DFT results

## amorphous indium zinc oxide with an atomic In:Zn ratio of 1:3, O atom (bonded to 1 In and 3 Zn; 3.01 Å from the defect) at an O vacancy (charge +2; the missing O was bonded to 2 In and 1 Zn; nearest metals In at 2.4 Å, In at 2.4 Å, Zn at 2.7 Å, Zn at 3.0 Å and Zn at 3.4 Å)
HSE06 on r²SCAN geometries results
remark: such values missed their lab check; a learned potential made the glass
quadrupole coupling C_Q of ¹⁷O: 2.47 MHz